When a Ga atom (with a share of the trapped electrons; neighbours O at 1.86, 1.93 and 1.93 Å; nearest metal Ga at 2.46 Å; 1.7 Å from the defect) at an O vacancy with one H 2.1 Å away (charge -1; as H on metal; the missing O was bonded to 3 Ga; the metals nearest to the vacant site are Ga at 1.5 Å, Ga at 1.7 Å, Ga at 2.5 Å, Ga at 3.5 Å and Zn at 3.5 Å) in amorphous oxide of Ga and Zn in the atomic ratio 5:1 is calculated with HSE06 on r2SCAN geometries (remark: such values missed their lab check; a learned potential made the glass; metals trap two of the electrons), the C_Q (e²qQ/h) of ⁷¹Ga is -26.8 MHz and the EFG asymmetry parameter η is 0.39.